Simulation summary

compound; symmetry; system; method; remark; result; observed
CaIn2Bi; P4/mmm; neutral In vacancy, 32-atom cell, from the pure elements; PET-OMat-S (machine-learned potential); -; formation energy 0.5 eV; -
TlHgKTe(110) surface; F-43m; 11.3 Å slab; HSE06; doubtful: the cells may differ in a second way, such as a distortion that only some of them made, so their differences needn't come from the stated change; ionization potential 4.1 eV; -
Cr2MnAg2S6(010) surface; C2/m; 15.4 Å slab; HISS; -; ionization potential 6.0 eV; -
Zr; Fm-3m; -; HSE06; -; calculated band gap 0.0 eV; Zr (phase not stated): band gap 0 eV (a metal, no gap)
Ir2TaTi; P4/mmm; -; PET-OMat-S (machine-learned potential); -; "elastic constant C44 100.2 GPa; Poisson's ratio (Hill average) 0.328; longitudinal speed of sound in a polycrystal 4.731 km/s; transverse speed of sound in a polycrystal 2.392 km/s; elastic Debye temperature 319.8 K"; -
GaY2Si2(100) surface; Immm; 8.0 Å slab; HSE06; -; density of states within about 0.2 eV of the Fermi level 0.367 states/eV per atom; -
GaNiTa; -; thin (110)-oriented layer, thickness ≈ 12 Å; PBEsol; -; work function 4.4 eV; -
Ag4Cl3Br; I-42m; S_Cl (site 2 of 2), 1 out of 12; r²SCAN; -; "lattice constant a 5.836 Å; lattice constant c 12.75 Å; mean distance from the doped site to its 4 nearest neighbours 2.387 Å; change in volume per atom -1.906 %"; -
Sn3IrCa; I4mm; Sn_i⁰, periodic cell with 25 atoms; HSEsol; -; density of states within about 0.4 eV of the Fermi level 0.298 states/eV per atom; -
FeUSi; Pnma; -; PBEsol; -; density of states within about 0.4 eV of the Fermi level 1.556 states/eV per atom; -
CrTi5(100) surface; Cmmm; 6.7 Å slab; r²SCAN; -; "mean distance to the nearest neighbour 2.573 Å; distance between the film's outermost nuclei 4.623 Å; shortest distance between two atoms 2.434 Å"; -
In2Ga2S3Se; R3m; neutral Se vacancy, 32-atom cell; rVV10; -; "calculated widest gap near the Fermi level 0.367 eV; calculated gap between filled and empty levels 0.367 eV"; -
Fe3Sr2BaO9; P-3m1; -; r2SCAN+rVV10; doubtful: it includes the strain energy of another functional's geometry; formation energy -2.3 eV per atom; -
Pd8TeSe; C2; -; PBEsol; -; density of states within about 0.4 eV of the Fermi level 0.745 states/eV per atom; -
RuLa3; Pnma; Pt_Ru, 1 out of 8; r²SCAN; -; density of states within about 0.4 eV of the Fermi level 1.094 states/eV per atom; -
K2Ni4Te3Se; Amm2; -; HISS; -; density of states within about 0.4 eV of the Fermi level 0.304 states/eV per atom; -